| compound | system | theory | remark | energy relative to the adsorbed state N* [eV] |
|---|---|---|---|---|
| subsurface nitrogen occupying an interstitial position in Mo(110) | 3 N* per cell, areal density 5.3 nm⁻², weakest-binding one moved to its minimum-energy site in the first 2.15 Å under the surface, other N* staying adsorbed | RPBE on rescaled rev-vdW-DF2 geometries | the same calculation in rev-vdW-DF2 missed its lab check on pure metals | 1.55 |